{"compound": "ordered Ta0.5Nb0.5", "space_group": "P4/nmm", "method": "DFT (PBEsol)", "N(E) within ~0.2 eV of EF [states/eV per atom]": 1.425}
{"compound": "LiFeS2O8", "space_group": "P21", "method": "PBE+U", "formation enthalpy [eV atom⁻¹]": -1.96}
{"compound": "Mg2ZnCl6", "space_group": "C2/m", "method": "PBE+D3(BJ)", "remark": "without LO-TO splitting", "highest optical phonon frequency at Γ [cm⁻¹]": 327}
{"compound": "V5CN4", "space_group": "R-3m", "system": "+1% (11-20) biaxial strain", "method": "DFT (r2SCAN)", "V/N [A^3/atom]": 8.8}
{"compound": "SnSe2", "system": "sheet", "method": "CHGNet 0.3.0 (machine-learned potential)", "remark": "without LO-TO splitting", "highest optical phonon frequency at Γ [cm⁻¹]": 158}
{"compound": "TiMo2NbS8", "space_group": "P3m1", "method": "PBE+D3(BJ)", "V/N [A^3/atom]": 17.8}
{"compound": "NaTiNBr", "space_group": "R3m", "method": "DFT (PBEsol)", "V/N [A^3/atom]": 15.8}
{"compound": "thiospinel NiCo2S4", "method": "DFT (r2SCAN)", "V/N [A^3/atom]": 14.3}